Relaxed structures from a DFT study of SiH2Cl2 adsorbed on bare RuO2(110)

They can include metastable forms and reference structures, such as a clean host or a free molecule. Learned potentials proposed many of the starting structures, and made any amorphous part.

A slab (Cl2H2O72Ru36Si, net moment 9.5 μB), relaxed in r2SCAN+rVV10 with the first 36 atoms held:
113
Lattice="11.253 0 0 -4.1649 10.4539 0 0 0 30" pbc="T T F"
O 0 0 5
O 8.683 1.742 5
O 6.114 3.484 5
O 3.544 5.227 5
O 0.975 6.969 5
O -1.594 8.711 5
O 2.367 0.725 6.229
Ru 4.341 0.871 6.229
Ru 9.967 0.871 6.229
O 6.316 1.017 6.229
O -0.202 2.467 6.229
Ru 1.772 2.613 6.229
Ru 7.398 2.613 6.229
O 3.747 2.759 6.229
O 8.481 4.21 6.229
Ru -0.797 4.356 6.229
Ru 4.829 4.356 6.229
O 1.177 4.501 6.229
O 5.911 5.952 6.229
Ru 2.26 6.098 6.229
Ru 7.886 6.098 6.229
O -1.392 6.244 6.229
O 3.342 7.694 6.229
Ru -0.31 7.84 6.229
Ru 5.316 7.84 6.229
O 7.29 7.986 6.229
O 0.773 9.436 6.229
Ru -2.879 9.582 6.229
Ru 2.747 9.582 6.229
O 4.721 9.728 6.229
O 0 0 7.457
O 8.683 1.742 7.457
O 6.114 3.484 7.457
O 3.544 5.227 7.457
O 0.975 6.969 7.457
O -1.594 8.711 7.457
O 4.343 0.873 8.101
O 1.777 2.616 8.1
O -0.793 4.363 8.104
O 7.892 6.107 8.103
O 5.322 7.847 8.104
O 2.748 9.588 8.1
Ru 5.629 0.003 9.327
Ru 3.059 1.745 9.327
Ru 0.492 3.487 9.322
Ru -2.088 5.24 9.335
Ru 6.616 6.968 9.335
Ru 4.033 8.716 9.322
Ru 0.001 0.006 9.418
O 1.976 0.152 9.379
O 6.71 1.6 9.38
Ru 8.683 1.751 9.414
O -0.595 1.894 9.372
O 4.144 3.34 9.38
Ru 6.118 3.49 9.415
O 8.09 3.639 9.366
O 1.577 5.083 9.386
Ru 3.553 5.23 9.414
O 5.526 5.377 9.366
O -0.996 6.828 9.391
Ru 0.981 6.972 9.418
O 2.955 7.117 9.372
O 7.687 8.57 9.39
Ru -1.59 8.718 9.424
O 0.386 8.861 9.379
O 5.114 10.315 9.386
O 4.344 0.874 10.57
O 1.776 2.613 10.572
O -0.797 4.354 10.553
O 7.879 6.087 10.591
O 5.315 7.84 10.553
O 2.746 9.585 10.572
O -0.004 0.039 11.345
O 8.68 1.774 11.336
O 6.128 3.505 11.339
O 3.576 5.235 11.336
O 1.015 6.979 11.345
O -1.576 8.739 11.339
Ru 4.352 0.885 12.42
Ru 1.787 2.62 12.424
Ru -0.779 4.371 12.401
Ru 5.325 7.862 12.401
Ru 2.749 9.598 12.424
Ru 7.913 6.136 12.509
O -1.36 6.244 12.508
O 7.28 8.016 12.508
O 2.389 0.739 12.633
O 6.308 1.017 12.624
O -0.182 2.505 12.626
O 3.75 2.751 12.624
O 8.521 4.251 12.619
O 1.186 4.488 12.599
O 5.936 6.004 12.619
O 3.371 7.726 12.626
Ru -0.289 7.835 12.609
O 0.778 9.461 12.633
Ru -2.891 9.599 12.609
O 4.707 9.731 12.599
Ru 9.956 0.902 12.669
Ru 7.412 2.646 12.674
Ru 4.855 4.38 12.674
Ru 2.294 6.097 12.669
O 11.22 0.022 13.737
O 1.009 6.945 13.738
O 8.669 1.767 13.793
O 6.136 3.517 13.796
O 3.574 5.222 13.794
O -1.66 8.611 13.863
Cl 8.077 6.374 14.908
Si -1.94 8.192 15.595
H -0.489 7.949 15.736
H -2.707 9.446 15.742
Cl -2.392 7.509 17.582

A slab (Cl2H2O72Ru36Si, net moment 10.3 μB), relaxed in r2SCAN+rVV10 with the first 36 atoms held:
113
Lattice="11.253 0 0 -4.1649 10.4539 0 0 0 30" pbc="T T F"
O 0 0 5
O 8.683 1.742 5
O 6.114 3.484 5
O 3.544 5.227 5
O 0.975 6.969 5
O -1.594 8.711 5
O 2.367 0.725 6.229
Ru 4.341 0.871 6.229
Ru 9.967 0.871 6.229
O 6.316 1.017 6.229
O -0.202 2.467 6.229
Ru 1.772 2.613 6.229
Ru 7.398 2.613 6.229
O 3.747 2.759 6.229
O 8.481 4.21 6.229
Ru -0.797 4.356 6.229
Ru 4.829 4.356 6.229
O 1.177 4.501 6.229
O 5.911 5.952 6.229
Ru 2.26 6.098 6.229
Ru 7.886 6.098 6.229
O -1.392 6.244 6.229
O 3.342 7.694 6.229
Ru -0.31 7.84 6.229
Ru 5.316 7.84 6.229
O 7.29 7.986 6.229
O 0.773 9.436 6.229
Ru -2.879 9.582 6.229
Ru 2.747 9.582 6.229
O 4.721 9.728 6.229
O 0 0 7.457
O 8.683 1.742 7.457
O 6.114 3.484 7.457
O 3.544 5.227 7.457
O 0.975 6.969 7.457
O -1.594 8.711 7.457
O 4.339 0.868 8.1
O 1.771 2.61 8.099
O -0.801 4.354 8.102
O 7.881 6.098 8.108
O 5.318 7.835 8.108
O 2.746 9.579 8.101
Ru 3.055 1.739 9.325
Ru 0.486 3.482 9.32
Ru 9.164 5.229 9.331
Ru 6.6 6.967 9.345
Ru 4.035 8.706 9.329
Ru 1.46 10.452 9.321
O 1.973 0.143 9.383
O 6.708 1.593 9.373
Ru 8.682 1.74 9.413
O -0.597 1.886 9.378
O 4.138 3.336 9.377
Ru 6.112 3.481 9.414
O 8.086 3.629 9.38
O 1.568 5.078 9.373
Ru 3.541 5.224 9.415
O 5.517 5.37 9.387
O -1.001 6.821 9.376
Ru 0.973 6.966 9.415
O 2.948 7.112 9.38
O 7.683 8.564 9.382
Ru -1.595 8.708 9.416
O 0.379 8.855 9.379
O 5.112 10.306 9.374
Ru 7.086 10.452 9.415
O 4.341 0.87 10.565
O 1.772 2.612 10.565
O -0.797 4.355 10.557
O 7.896 6.097 10.585
O 5.309 7.849 10.578
O 2.747 9.582 10.558
O 8.678 1.731 11.339
O 6.109 3.463 11.338
O 3.529 5.216 11.34
O 0.968 6.959 11.342
O -1.592 8.703 11.342
O 7.082 10.452 11.34
Ru 4.339 0.865 12.416
Ru 1.77 2.607 12.415
Ru -0.794 4.346 12.407
Ru 2.739 9.577 12.408
O 5.915 5.95 12.527
Ru 7.882 6.084 12.463
Ru 5.314 7.826 12.459
O 2.377 0.737 12.606
O 6.3 0.991 12.622
O -0.193 2.478 12.612
O 3.73 2.735 12.625
O 8.503 4.207 12.587
Ru 4.828 4.352 12.642
O 1.165 4.476 12.626
O -1.395 6.208 12.609
O 3.338 7.712 12.589
O 7.283 7.968 12.592
O 0.78 9.447 12.616
Ru -2.879 9.579 12.64
O 4.694 9.709 12.614
Ru 9.956 0.865 12.659
Ru 7.399 2.606 12.659
Ru 2.257 6.098 12.663
Ru -0.312 7.826 12.666
O 8.681 1.739 13.783
O 6.117 3.483 13.764
O 3.559 5.245 13.771
O 0.977 6.967 13.786
O -1.6 8.7 13.771
O 7.078 10.45 13.766
H 5.253 7.662 14.388
Cl 7.677 6.062 15.034
Si 6.362 7.624 15.419
H 7.108 8.872 15.551
Cl 5.363 7.147 17.111

A slab (Cl2H2O72Ru36Si, net moment 9 μB), relaxed in r2SCAN+rVV10 with the first 36 atoms held:
113
Lattice="11.253 0 0 -4.1649 10.4539 0 0 0 30" pbc="T T F"
O 0 0 5
O 8.683 1.742 5
O 6.114 3.484 5
O 3.544 5.227 5
O 0.975 6.969 5
O -1.594 8.711 5
O 2.367 0.725 6.229
Ru 4.341 0.871 6.229
Ru 9.967 0.871 6.229
O 6.316 1.017 6.229
O -0.202 2.467 6.229
Ru 1.772 2.613 6.229
Ru 7.398 2.613 6.229
O 3.747 2.759 6.229
O 8.481 4.21 6.229
Ru -0.797 4.356 6.229
Ru 4.829 4.356 6.229
O 1.177 4.501 6.229
O 5.911 5.952 6.229
Ru 2.26 6.098 6.229
Ru 7.886 6.098 6.229
O -1.392 6.244 6.229
O 3.342 7.694 6.229
Ru -0.31 7.84 6.229
Ru 5.316 7.84 6.229
O 7.29 7.986 6.229
O 0.773 9.436 6.229
Ru -2.879 9.582 6.229
Ru 2.747 9.582 6.229
O 4.721 9.728 6.229
O 0 0 7.457
O 8.683 1.742 7.457
O 6.114 3.484 7.457
O 3.544 5.227 7.457
O 0.975 6.969 7.457
O -1.594 8.711 7.457
O 4.337 0.858 8.098
O 1.764 2.613 8.103
O -0.809 4.364 8.111
O 7.887 6.096 8.118
O 5.322 7.824 8.112
O 2.742 9.568 8.1
Ru 3.052 1.734 9.316
Ru 0.473 3.495 9.332
Ru 4.03 8.699 9.324
Ru 1.458 10.443 9.327
O 1.964 0.141 9.385
O 6.701 1.585 9.356
Ru 8.673 1.738 9.404
O -0.606 1.891 9.376
O 4.138 3.329 9.37
Ru 6.112 3.474 9.406
O 8.085 3.629 9.378
O 1.567 5.079 9.386
Ru 3.544 5.22 9.409
Ru 9.158 5.231 9.364
O 5.526 5.363 9.394
O -1.006 6.819 9.382
Ru 0.967 6.964 9.417
Ru 6.621 6.955 9.365
O 2.945 7.106 9.393
O 7.681 8.562 9.389
Ru -1.598 8.703 9.408
O 0.375 8.85 9.388
O 5.101 10.303 9.36
Ru 7.076 10.452 9.401
O 1.773 2.61 10.536
O 4.341 0.862 10.562
O -0.806 4.375 10.595
O 5.312 7.836 10.567
O 2.742 9.572 10.567
O 7.917 6.103 10.656
O 8.645 1.727 11.324
O 6.117 3.443 11.327
O 3.558 5.199 11.344
O -1.599 8.691 11.342
O 7.009 10.435 11.322
O 0.937 6.955 11.36
Ru 4.334 0.865 12.417
Ru 1.776 2.568 12.384
Ru 5.291 7.813 12.419
Ru 2.754 9.56 12.422
O 2.354 0.702 12.548
O -0.191 2.425 12.496
Ru -0.797 4.255 12.471
O 1.191 4.431 12.527
O 5.909 5.946 12.534
Ru -0.277 7.929 12.55
O 6.296 0.972 12.621
O 3.73 2.712 12.622
O 8.482 4.197 12.606
Ru 2.283 6.017 12.591
Ru 7.836 6.069 12.614
O 3.315 7.661 12.622
O 7.243 7.98 12.579
O 0.792 9.459 12.563
Ru -2.963 9.602 12.562
O 4.685 9.684 12.647
Ru 9.915 0.864 12.659
Ru 7.391 2.599 12.663
Ru 4.851 4.315 12.661
O -1.341 6.23 13.051
O 11.19 0.041 13.742
O 3.583 5.157 13.744
O 8.667 1.742 13.804
O 6.116 3.444 13.795
O -1.611 8.856 13.871
O 0.924 6.807 13.977
Si -0.491 6.236 14.528
H -2.039 8.377 14.595
Cl -0.537 4.215 15.03
Cl 7.689 6.172 14.95
H -0.928 6.995 15.692

A slab (Cl2H2O72Ru36Si, net moment 5.6 μB), relaxed in rev-vdW-DF2 with the first 36 atoms held:
113
Lattice="11.316 0 0 -4.1882 10.5124 0 0 0 30.168" pbc="T T F"
O 0 0 5.028
O 8.732 1.752 5.028
O 6.148 3.503 5.028
O 3.564 5.256 5.028
O 0.981 7.008 5.028
O -1.603 8.76 5.028
O 2.38 0.729 6.264
Ru 4.365 0.876 6.264
Ru 10.023 0.876 6.264
O 6.351 1.023 6.264
O -0.203 2.481 6.264
Ru 1.782 2.628 6.264
Ru 7.439 2.628 6.264
O 3.768 2.775 6.264
O 8.528 4.234 6.264
Ru -0.802 4.38 6.264
Ru 4.856 4.38 6.264
O 1.184 4.526 6.264
O 5.944 5.985 6.264
Ru 2.273 6.132 6.264
Ru 7.93 6.132 6.264
O -1.4 6.279 6.264
O 3.361 7.737 6.264
Ru -0.312 7.884 6.264
Ru 5.346 7.884 6.264
O 7.331 8.031 6.264
O 0.777 9.489 6.264
Ru -2.895 9.636 6.264
Ru 2.762 9.636 6.264
O 4.747 9.783 6.264
O 0 0 7.499
O 8.732 1.752 7.499
O 6.148 3.503 7.499
O 3.564 5.256 7.499
O 0.981 7.008 7.499
O -1.603 8.76 7.499
O 4.37 0.874 8.159
O 1.782 2.629 8.155
O -0.8 4.38 8.155
O 7.928 6.135 8.159
O 5.343 7.887 8.165
O 2.766 9.634 8.165
O 1.981 0.14 9.425
O 6.753 1.612 9.43
Ru 3.074 1.753 9.367
O -0.603 1.892 9.429
O 4.169 3.365 9.427
Ru 0.491 3.505 9.372
O 8.13 3.644 9.426
O 1.585 5.118 9.431
Ru -2.093 5.256 9.367
O 5.545 5.396 9.427
O -1 6.87 9.428
Ru 6.632 7.013 9.378
O 2.96 7.147 9.432
O 7.731 8.622 9.43
Ru 4.054 8.759 9.389
O 0.377 8.899 9.427
O 5.148 10.373 9.434
Ru 1.477 10.508 9.378
Ru 0.001 0.001 9.455
Ru 8.733 1.753 9.456
Ru 6.149 3.504 9.455
Ru 3.565 5.256 9.456
Ru 0.979 7.009 9.455
Ru -1.604 8.761 9.455
O 4.365 0.877 10.589
O 1.782 2.629 10.598
O -0.801 4.38 10.598
O 7.931 6.131 10.589
O 5.345 7.88 10.622
O 2.759 9.633 10.622
O 0.005 0.003 11.388
O 8.733 1.758 11.388
O 6.152 3.508 11.387
O 3.571 5.256 11.388
O 0.978 7.014 11.388
O -1.601 8.765 11.387
Ru 4.361 0.884 12.462
Ru 1.782 2.631 12.473
Ru -0.798 4.381 12.473
Ru 7.94 6.13 12.462
Ru 5.355 7.886 12.525
Ru 2.761 9.645 12.524
O 2.396 0.756 12.627
O 6.325 1.017 12.604
O -0.187 2.505 12.627
O 3.752 2.758 12.626
O 8.548 4.258 12.627
O 1.171 4.508 12.617
O 5.976 6.002 12.612
O -1.41 6.258 12.625
O 3.374 7.757 12.628
O 7.337 8.004 12.603
O 0.78 9.525 12.612
O 4.738 9.769 12.594
Ru 10.021 0.872 12.689
Ru 7.439 2.63 12.695
Ru 4.865 4.386 12.696
Ru 2.274 6.135 12.678
Ru -0.31 7.894 12.696
Ru -2.893 9.636 12.695
O 0.001 -0.001 13.79
O 8.731 1.752 13.79
O 6.15 3.507 13.801
O 3.571 5.263 13.796
O 0.984 7.017 13.796
O -1.602 8.763 13.801
Cl 5.524 7.929 15.1
Cl 2.738 9.817 15.1
H 2.79 6.896 15.528
Si 3.592 8.077 15.88
H 3.776 8.348 17.323

A slab (Cl2H2O72Ru36Si, net moment 7.8 μB), relaxed in vdW-DF2 with the first 36 atoms held:
113
Lattice="11.6063 0 0 -4.2956 10.7821 0 0 0 30.942" pbc="T T F"
O 0 0 5.157
O 8.956 1.797 5.157
O 6.306 3.593 5.157
O 3.655 5.391 5.157
O 1.006 7.188 5.157
O -1.644 8.985 5.157
O 2.441 0.748 6.425
Ru 4.477 0.898 6.425
Ru 10.28 0.898 6.425
O 6.514 1.049 6.425
O -0.208 2.545 6.425
Ru 1.828 2.695 6.425
Ru 7.63 2.695 6.425
O 3.865 2.846 6.425
O 8.747 4.342 6.425
Ru -0.822 4.493 6.425
Ru 4.981 4.493 6.425
O 1.214 4.642 6.425
O 6.097 6.139 6.425
Ru 2.331 6.29 6.425
Ru 8.134 6.29 6.425
O -1.436 6.44 6.425
O 3.447 7.936 6.425
Ru -0.32 8.086 6.425
Ru 5.483 8.086 6.425
O 7.519 8.237 6.425
O 0.797 9.732 6.425
Ru -2.969 9.883 6.425
Ru 2.833 9.883 6.425
O 4.869 10.034 6.425
O 0 0 7.691
O 8.956 1.797 7.691
O 6.306 3.593 7.691
O 3.655 5.391 7.691
O 1.006 7.188 7.691
O -1.644 8.985 7.691
O 4.481 0.898 8.369
O 1.828 2.697 8.366
O -0.821 4.493 8.366
O 8.132 6.292 8.369
O 5.481 8.089 8.376
O 2.837 9.882 8.376
Ru 3.153 1.798 9.614
Ru 0.503 3.595 9.618
Ru -2.146 5.391 9.614
Ru 6.803 7.192 9.624
Ru 4.158 8.985 9.635
Ru 1.514 10.779 9.624
Ru 0.001 0.001 9.699
O 2.034 0.147 9.669
O 6.924 1.651 9.673
Ru 8.957 1.798 9.7
O -0.616 1.943 9.672
O 4.273 3.448 9.67
Ru 6.307 3.595 9.698
O 8.34 3.741 9.669
O 1.623 5.246 9.674
Ru 3.657 5.391 9.699
O 5.689 5.538 9.671
O -1.028 7.043 9.67
Ru 1.005 7.189 9.699
O 3.039 7.334 9.676
O 7.928 8.84 9.673
Ru -1.644 8.986 9.698
O 0.389 9.132 9.671
O 5.278 10.637 9.678
O 4.477 0.9 10.876
O 1.828 2.696 10.883
O -0.821 4.493 10.883
O 8.136 6.289 10.876
O 5.484 8.083 10.905
O 2.83 9.883 10.904
O 0.007 0.003 11.678
O 8.956 1.804 11.678
O 6.308 3.598 11.677
O 3.661 5.389 11.678
O 1.002 7.192 11.677
O -1.643 8.988 11.677
Ru 4.474 0.906 12.791
Ru 1.828 2.699 12.802
Ru -0.819 4.493 12.801
Ru 8.142 6.288 12.791
Ru 5.491 8.089 12.843
Ru 2.832 9.892 12.843
O 4.86 10.02 12.932
O 2.46 0.775 12.972
Ru 10.279 0.895 13.02
O 6.487 1.041 12.952
O -0.192 2.569 12.969
Ru 7.629 2.699 13.033
O 3.849 2.826 12.973
O 8.767 4.369 12.972
Ru 4.99 4.497 13.036
O 1.201 4.623 12.961
O 6.13 6.156 12.957
Ru 2.332 6.292 13.009
O -1.449 6.418 12.973
O 3.46 7.956 12.959
Ru -0.319 8.096 13.036
O 7.523 8.208 12.952
O 0.8 9.77 12.957
Ru -2.967 9.883 13.033
O 8.952 1.798 14.147
O -4.292 10.778 14.147
O 6.307 3.597 14.167
O 3.665 5.397 14.15
O 1.008 7.199 14.15
O -1.643 8.988 14.167
Cl 5.642 8.134 15.594
Cl 2.819 10.046 15.594
H 2.902 7.132 16.03
Si 3.697 8.303 16.387
H 3.868 8.555 17.823

A slab (Cl2H2O72Ru36Si, net moment 5.2 μB), relaxed in rev-vdW-DF2 with the first 36 atoms held:
113
Lattice="11.316 0 0 -4.1882 10.5124 0 0 0 30.168" pbc="T T F"
O 0 0 5.028
O 8.732 1.752 5.028
O 6.148 3.503 5.028
O 3.564 5.256 5.028
O 0.981 7.008 5.028
O -1.603 8.76 5.028
O 2.38 0.729 6.264
Ru 4.365 0.876 6.264
Ru 10.023 0.876 6.264
O 6.351 1.023 6.264
O -0.203 2.481 6.264
Ru 1.782 2.628 6.264
Ru 7.439 2.628 6.264
O 3.768 2.775 6.264
O 8.528 4.234 6.264
Ru -0.802 4.38 6.264
Ru 4.856 4.38 6.264
O 1.184 4.526 6.264
O 5.944 5.985 6.264
Ru 2.273 6.132 6.264
Ru 7.93 6.132 6.264
O -1.4 6.279 6.264
O 3.361 7.737 6.264
Ru -0.312 7.884 6.264
Ru 5.346 7.884 6.264
O 7.331 8.031 6.264
O 0.777 9.489 6.264
Ru -2.895 9.636 6.264
Ru 2.762 9.636 6.264
O 4.747 9.783 6.264
O 0 0 7.499
O 8.732 1.752 7.499
O 6.148 3.503 7.499
O 3.564 5.256 7.499
O 0.981 7.008 7.499
O -1.603 8.76 7.499
O 4.365 0.865 8.155
O 1.775 2.629 8.158
O -0.812 4.386 8.168
O 7.931 6.131 8.175
O 5.353 7.871 8.169
O 2.76 9.624 8.158
O 1.974 0.136 9.429
O 6.746 1.605 9.414
Ru 3.071 1.745 9.363
Ru 8.723 1.749 9.446
O -0.614 1.892 9.429
O 4.165 3.358 9.421
Ru 0.476 3.514 9.378
Ru 6.146 3.496 9.448
O 8.125 3.643 9.433
O 1.579 5.116 9.432
Ru 3.564 5.251 9.448
Ru 9.21 5.261 9.409
O 5.55 5.388 9.442
O -1.007 6.863 9.428
Ru 6.658 6.996 9.409
O 2.956 7.142 9.438
O 7.732 8.617 9.433
Ru 4.055 8.75 9.374
Ru -1.606 8.753 9.449
O 0.374 8.892 9.438
O 5.138 10.368 9.414
Ru 1.469 10.502 9.375
Ru 7.119 10.51 9.441
Ru 0.973 7.003 9.458
O 4.368 0.865 10.596
O 1.783 2.623 10.573
O -0.809 4.399 10.63
O 5.346 7.88 10.605
O 2.757 9.627 10.606
O 7.96 6.139 10.683
O 8.698 1.737 11.376
O 6.143 3.476 11.378
O 3.573 5.23 11.39
O 0.949 6.986 11.412
O -1.614 8.747 11.394
O 7.058 10.489 11.371
Ru 1.78 2.579 12.442
Ru 4.361 0.866 12.48
O -0.189 2.428 12.522
Ru -0.805 4.27 12.534
Ru 5.318 7.854 12.48
Ru 2.763 9.614 12.489
O 2.383 0.707 12.57
O 6.33 0.978 12.64
O 3.741 2.727 12.632
O 8.53 4.231 12.638
O 1.179 4.447 12.561
O 5.933 5.985 12.568
Ru 2.28 6.053 12.645
O 3.328 7.716 12.642
Ru -0.275 7.975 12.608
O 7.287 8.003 12.611
O 0.799 9.522 12.57
Ru -2.968 9.647 12.616
Ru 9.979 0.858 12.678
Ru 7.434 2.618 12.697
Ru 4.862 4.35 12.683
Ru 7.87 6.101 12.66
O 4.716 9.729 12.661
O -1.36 6.265 13.083
O 11.293 0.016 13.751
O 8.722 1.737 13.804
O 6.129 3.468 13.79
O 3.554 5.196 13.761
O -1.609 8.916 13.941
O 0.93 6.841 14.039
Si -0.508 6.267 14.572
H -2.051 8.406 14.651
Cl 7.727 6.196 15.005
Cl -0.563 4.222 15.071
H -0.942 7.022 15.753

A slab (Cl2H2O72Ru36Si, net moment 7.1 μB), relaxed in vdW-DF2 with the first 36 atoms held:
113
Lattice="11.6063 0 0 -4.2956 10.7821 0 0 0 30.942" pbc="T T F"
O 0 0 5.157
O 8.956 1.797 5.157
O 6.306 3.593 5.157
O 3.655 5.391 5.157
O 1.006 7.188 5.157
O -1.644 8.985 5.157
O 2.441 0.748 6.425
Ru 4.477 0.898 6.425
Ru 10.28 0.898 6.425
O 6.514 1.049 6.425
O -0.208 2.545 6.425
Ru 1.828 2.695 6.425
Ru 7.63 2.695 6.425
O 3.865 2.846 6.425
O 8.747 4.342 6.425
Ru -0.822 4.493 6.425
Ru 4.981 4.493 6.425
O 1.214 4.642 6.425
O 6.097 6.139 6.425
Ru 2.331 6.29 6.425
Ru 8.134 6.29 6.425
O -1.436 6.44 6.425
O 3.447 7.936 6.425
Ru -0.32 8.086 6.425
Ru 5.483 8.086 6.425
O 7.519 8.237 6.425
O 0.797 9.732 6.425
Ru -2.969 9.883 6.425
Ru 2.833 9.883 6.425
O 4.869 10.034 6.425
O 0 0 7.691
O 8.956 1.797 7.691
O 6.306 3.593 7.691
O 3.655 5.391 7.691
O 1.006 7.188 7.691
O -1.644 8.985 7.691
O 4.476 0.888 8.364
O 1.821 2.696 8.365
O -0.832 4.499 8.379
O 8.135 6.29 8.39
O 5.489 8.074 8.379
O 2.831 9.872 8.368
Ru 3.15 1.791 9.607
Ru 0.49 3.605 9.62
Ru 4.16 8.975 9.618
Ru 1.508 10.773 9.621
O 2.027 0.143 9.672
O 6.918 1.643 9.655
Ru 8.947 1.795 9.689
O -0.627 1.945 9.67
O 4.271 3.442 9.662
Ru 6.304 3.587 9.691
O 8.336 3.742 9.677
O 1.617 5.246 9.674
Ru 3.656 5.387 9.691
Ru 9.445 5.399 9.662
O 5.697 5.53 9.686
O -1.034 7.038 9.675
Ru 1 7.183 9.702
Ru 6.831 7.176 9.659
O 3.036 7.329 9.681
O 7.929 8.834 9.677
Ru -1.647 8.978 9.691
O 0.387 9.124 9.682
O 5.268 10.633 9.655
Ru 7.301 10.781 9.684
O 4.48 0.889 10.878
O 1.83 2.693 10.852
O -0.831 4.512 10.913
O 5.485 8.085 10.889
O 2.83 9.874 10.889
O 8.171 6.301 10.979
O 8.922 1.782 11.665
O 6.303 3.564 11.665
O 3.665 5.37 11.677
O 0.975 7.17 11.709
O -1.653 8.97 11.686
O 7.241 10.756 11.657
Ru 4.471 0.892 12.804
Ru 1.828 2.652 12.763
Ru -0.824 4.379 12.848
Ru 5.46 8.059 12.805
Ru 2.836 9.862 12.815
O 2.436 0.735 12.896
O -0.197 2.499 12.859
O 1.216 4.567 12.898
O 6.089 6.141 12.903
Ru -0.278 8.19 12.925
O 0.818 9.764 12.901
Ru 10.231 0.882 13.014
O 6.491 1.002 12.982
Ru 7.623 2.685 13.034
O 3.839 2.797 12.966
O 8.753 4.34 12.981
Ru 4.991 4.459 13.017
Ru 2.351 6.208 12.982
Ru 8.073 6.26 13.025
O 3.419 7.914 12.977
O 7.478 8.22 12.968
Ru -3.049 9.907 12.951
O 4.835 9.979 12.996
O -1.358 6.426 13.509
O 11.576 0.032 14.104
O 3.662 5.33 14.115
O 8.941 1.783 14.163
O 6.291 3.555 14.151
O -1.627 9.186 14.296
O 0.955 7.031 14.434
Si -0.468 6.43 14.983
H -2.022 8.726 15.057
Cl 7.852 6.321 15.416
Cl -0.501 4.382 15.532
H -0.976 7.185 16.119
